First-principles data

1. 3R-CuAlO2, substitutional Tl impurity at the Al site, 1 in 16: vdW-DF (remark: doubtful: it includes the strain energy of another functional's geometry) substitutional energy 8.25 eV
2. Ga2PSb (I-42d): PET-OMat-S (machine-learned potential) mean atomic volume 25.0 Å³ per atom
3. Ca4MgAg5 (P4/mmm), substitutional Hf impurity at the Ca site (8-fold site), 1 in 16: DFT (PBEsol) substitutional energy 0.92 eV
4. BaAgSbSe3 (P21/m), (0 1 0) slab, 4.2 Å film: HSE06 hybrid DFT CBM depth below vacuum 2.73 eV